According to r2SCAN, an In atom (neighbours O at 2.04, 2.04, 2.07, 2.25 and 2.33 Å; nearest metal In at 3.08 Å; 3.67 Å from the defect) at an O vacancy (charge +1; the missing O was bonded to 2 In and 1 Ga; nearest metals Ga at 1.3 Å, In at 1.9 Å, In at 2.7 Å, Ga at 3.3 Å and Zn at 3.6 Å) in amorphous InGaZnO4 of low density (5.53 g/cm³) (remark: a learned potential made the glass; this form is never the stable one in HSE06) has a net s spin on the atom (in its PAW sphere) of 0.005 electrons, a net p spin on the atom (in its PAW sphere) of 0.003 electrons and a net d spin on the atom (in its PAW sphere) of 0.001 electrons.